harmonic transition-state theory on r2SCAN+rVV10//rev-vdW-DF2 predicts that the dissociation of adsorbed COOH into adsorbed CO₂ and H on CO-precovered Rh(211) (5.6 CO per nm²) (supercell area of 1.07 nm²) (remark: the same calculation in rev-vdW-DF2 missed its lab check on clean surfaces' barriers; the barrier may be too high, as the path starts above the reactants' lowest state; the slab's lower magnetic state isn't used) has a log10(k_f/s⁻¹) at 200 °C of 4.7, a log10(k_f/s⁻¹) at 300 °C of 6.2, a log10(k_f/s⁻¹) at 400 °C of 7.2 and a log10 of the reverse rate coefficient in s⁻¹ per surface site at 300 °C, for unit coverages of the reacting species of 4.1. harmonic transition-state theory on RPBE//rev-vdW-DF2 gives the dissociation of adsorbed COOH into adsorbed CO₂ and H on CO-precovered Ru(101̄5) (8.9 CO per nm²) (supercell area of 1.35 nm²) (remark: the layer rearranges into a higher form than its reference, and a lower one may exist; the search may have missed a lower arrangement of the layer) a log10(k_f/s⁻¹) at 200 °C of -2.6, a log10(k_f/s⁻¹) at 300 °C of 0.1, a log10(k_f/s⁻¹) at 400 °C of 2.0 and a log10 of the reverse rate coefficient in s⁻¹ per surface site at 300 °C, for unit coverages of the reacting species of 1.0. harmonic transition-state theory on r2SCAN+rVV10//rev-vdW-DF2 gives the reaction MoOF4* + Zn* → MoOF3* + ZnF* on Mo(110) precovered with 14.3 Zn per nm² (1.12 nm² cell) (remark: the same calculation in rev-vdW-DF2 missed its lab check on clean surfaces' barriers; the barrier may be too low, as DFT didn't follow the whole path; DFT didn't follow the whole path; may be too fast, as any rise to the separated fragments isn't counted) a log10 of the forward reaction rate per site in s⁻¹ at unit coverages and 200 °C of 10.7, a log10 of the forward reaction rate per site in s⁻¹ at unit coverages and 300 °C of 11.1 and a log10 of the forward reaction rate per site in s⁻¹ at unit coverages and 400 °C of 11.3. harmonic transition-state theory on r2SCAN+rVV10//rev-vdW-DF2 gives the transfer of one hydrogen atom from CH₃OH* to the surface, leaving CH₂OH*, on Ir(111) initially covered with 1.9 Cp rings/nm² (supercell area of 1.61 nm²) (remark: the same calculation in rev-vdW-DF2 missed its lab check on clean surfaces' barriers; the layer has a lower arrangement that the search missed) a log10(k_f/s⁻¹) at 200 °C of 5.8, a log10(k_f/s⁻¹) at 300 °C of 6.8, a log10(k_f/s⁻¹) at 400 °C of 7.5 and a log10 of the reverse rate coefficient in s⁻¹ per surface site at 300 °C, for unit coverages of the reacting species of 4.2.